Compound  System  Functional  Remark  E_t − E_v (+2/+1), a-In2O3 [eV]
missing O atom with N added, near the boundary of amorphous HfO2 on amorphous In2O3  in the amorphous HfO2, 1.0 Å away from interface 1  HISS  one site in one model; one charge is only metastable; includes a wider rearrangement of the stack; the same calculation in HSE06 missed its lab check  3.24